Crystal; Case; Method; Remark; ΔH_298 with respect to the isolated reactants [kJ/mol]
product-side complex on the gas-phase abstraction pathway from TiF4 + H to TiF3 + HF; doublet; r2SCAN-D4//ωB97X-D3(BJ); not checked against measurements; -21.7
gas-phase association complex of NH3 and cyclo-(OSiH2OSiH2) preceding formation of NH2SiH2OSiH2OH; "singlet; second reactant: a molecular model of a siloxane ring of two Si; surface modeled: silica"; ωB97M-V//ωB97X-D3(BJ); not checked against measurements; -40.2
SiCl3(CH2CHCH3)···Si(OH)(OSiH3)3 product complex formed from SiCl3(CH2CH2CH3) and Si(O)(OSiH3)3 in the gas phase; "doublet; second reactant: a molecular model of a non-bridging oxygen, which is an Si-O radical; surface modeled: silica"; PW6B95-D3(BJ)//ωB97X-D3(BJ); not checked against measurements; -135.0
reactant adduct in the vapor-phase protolysis step MoO2I2 + N2H4 → MoO2(NH2NH)I + HI; singlet; ωB97M-V//ωB97X-D3(BJ); not checked against measurements; -73.1